Computed values

crystal & case & functional & remark & average ICOHP of uncleaved oxygen–zirconium back bonds before the surface is modified (raised surface O with 2 added H attached) [eV] & average ICOHP of the intact O–Zr back bonds after modification for a lifted surface O atom bonded to 2 added H [eV] \\
\hline
initially clean m-ZrO$_{2}$(001) with 16.8 HF/nm² adsorbed (rearranged structure) & 1.07 nm² surface cell & r2SCAN+rVV10 & a rebuilt layer, which a real surface needn't reach; from a provisional projection & -6.34 & -3.19 \\